- monoclinic ZrO2(010) between TiN(001) electrodes, model's 2 Zr atoms bonded to seven O and one N in the monoclinic ZrO2(010) in a stack: PBEsol on r2SCAN geometries (remark: atoms' shifts narrowly missed their lab check; one small model of the interface; the stack has a lower, rebuilt form; the stack's own moments are left out; the shift's zero is unsure by a few tenths of an eV) average initial-state Zr 3d core-level shift relative to the mean binding energy 3–5.5 Å from the metal in monoclinic ZrO2(010) 0.01 eV, lowest Zr 3d binding-energy shift in the initial-state approximation, with respect to the average for atoms 3–5.5 Å from the metal in monoclinic ZrO2(010) -0.05 eV, max. initial-state Zr 3d BE shift vs. the mean line in m-ZrO2(010) 3–5.5 Å from the metal 0.07 eV